Computed values

| compound | system | functional | remark | absolute IR intensity A per cell (E-field perpendicular to the surface) [km/mol] |
|---|---|---|---|---|
| α-cristobalite SiO2(101) with 4.9 single silanols per nm² | band of the symmetric C-H stretch of CH3 bonded to C (2 modes per cell) at the reacting site after the step O-HfCl3* + iPrOH → O-HfCl2(OiPr)* + HCl (earlier: HfCl4 binds at O-H and loses Cl as HCl), 1.6 nm² cell | r2SCAN+rVV10 | not checked against measurements; the product may have lower forms | 5.9 |